Computed values

MoN4Zr4 (I4/m, no. 87)
functional: DFT-r2SCAN
ΔE_f: -1.63 eV atom⁻¹

CuF6Si (P-31c, no. 163)
functional: mBEEF
remark: doubtful: it includes the strain energy of another functional's geometry
ΔE_f: -2.70 eV atom⁻¹

Rb2AsGeH (P21/m)
functional: SG4
ΔE_f: -0.23 eV atom⁻¹

Cu2HgSc3 (P4/mmm, no. 123)
functional: PET-OMAD-S (machine-learned potential)
ΔE_f: -0.36 eV atom⁻¹

YGaI (P-3m1)
functional: DFT (LDA)
remark: doubtful: it includes the strain energy of another functional's geometry
ΔE_f: -1.29 eV atom⁻¹

Ni3Rh5 (P4/mmm, no. 123)
functional: DFT (LDA)
remark: doubtful: it includes the strain energy of another functional's geometry
ΔE_f: 0.06 eV atom⁻¹

F4Gd3Te2 (I4/mmm, no. 139)
functional: DFT-PBEsol
ΔE_f: -2.94 eV atom⁻¹

Mo2TaTe6 (P-6m2, no. 187)
functional: vdW-DF3-opt1
ΔE_f: -0.24 eV atom⁻¹

BaFeO6Sc2 (R-3, no. 148)
functional: DFT-PBEsol
ΔE_f: -2.61 eV atom⁻¹

F6HgKLiRb (P4_2/mmc, no. 131)
functional: DFT-r2SCAN
ΔE_f: -2.37 eV atom⁻¹

Cd2O8Ru3 (C2/m, no. 12)
functional: DFT-HSE06
remark: doubtful
ΔE_f: -1.00 eV atom⁻¹

Mo3S4Te2 (P3m1, no. 156)
functional: DFT-r2SCAN
remark: doubtful: it includes the strain energy of another functional's geometry
ΔE_f: -0.68 eV atom⁻¹